When a Si dangling bond (backed by two C and one N) near the interface of nitrided SiO2 on 4H-SiC(11-20) (0.6 Å into the 4H-SiC from interface 2, total charge 0, reaction: Si• + H2 → Si-H + H) is calculated with HSE06 hybrid DFT (remark: one path at one site in one model; a doubtful saddle; no saddle lies above both ends; this method missed its lab check), the energy of the transition state relative to the neutral dangling bond alone and H2 in the gas is 0.93 eV.